First-principles data

Crystal & Space group & System & Method & Remark & Heat of solution from its element [eV] \\
\hline
CaBe2Ge2-type Pd$_{2}$Sb$_{2}$Sr & - & Ga in dilute solid solution & DFT-r2SCAN & it replaces Sb; with a chemical potential of -0.63 eV for the replaced atom & -0.61 \\
Hf5Ge3 & P63/mcm & dilute As solute & DFT-r2SCAN & it replaces Ge; with a chemical potential of -1.13 eV for the replaced atom & -1.53 \\
hexagonal GeMn$_{3}$ & P6$_{3}$/mmc & Ba in dilute solid solution & DFT-r2SCAN & it replaces Mn; with a chemical potential of -0.05 eV for the replaced atom & 4.34 \\
α-OSn & - & Zn in dilute solid solution & r²SCAN+rVV10 & it replaces Sn; with a chemical potential of 0.0 eV for the replaced atom & 0.42 \\
hexagonal Mn$_{3}$Sn & - & Ru in dilute solid solution & DFT-r2SCAN & it replaces Mn; with a chemical potential of 0.0 eV for the replaced atom & -0.48 \\
NbP & I41md & dilute Te solute & DFT-r2SCAN & it replaces P; with a chemical potential of -1.6 eV for the replaced atom & 0.78 \\
B$_{2}$Mo$_{2}$Ru & Pnnm & Cr in dilute solid solution & DFT-r2SCAN & it replaces Mo; with a chemical potential of -0.34 eV for the replaced atom & -0.01 \\
kotulskite (PdTe) & - & Sb in dilute solid solution & DFT-r2SCAN & it replaces Te; with a chemical potential of -0.25 eV for the replaced atom & -0.44 \\
rock-salt ScSe & - & Al in dilute solid solution & DFT-r2SCAN & it replaces Se; with a chemical potential of -3.57 eV for the replaced atom & -0.63 \\
orthorhombic O$_{3}$RuSr & - & Ni in dilute solid solution & DFT-r2SCAN & it replaces Ru; with a chemical potential of -1.27 eV for the replaced atom & -1.85 \\
MnScSi$_{2}$ & Pbam & P in dilute solid solution & DFT-r2SCAN & it replaces Si; with a chemical potential of -0.14 eV for the replaced atom & -1.15 \\
Sc5Ge4 & Pnma & dilute P solute & DFT-r2SCAN & it replaces Ge; with a chemical potential of -0.87 eV for the replaced atom & -2.33 \\
Chevrel-phase Mo$_{6}$S$_{8}$Sr & - & As in dilute solid solution & DFT-r2SCAN & it replaces S; with a chemical potential of -1.55 eV for the replaced atom & -0.02 \\
FeB-type HfSi & Pnma & P in dilute solid solution & DFT-r2SCAN & it replaces Si; with a chemical potential of -0.93 eV for the replaced atom & -1.16 \\
D0a AlCu$_{3}$ & - & V in dilute solid solution & DFT-r2SCAN & it replaces Al; with a chemical potential of -0.69 eV for the replaced atom & 0.66 \\
δ-AuSn & P63/mmc & dilute Si solute & DFT-r2SCAN & it replaces Sn; with a chemical potential of -0.26 eV for the replaced atom & 0.65 \\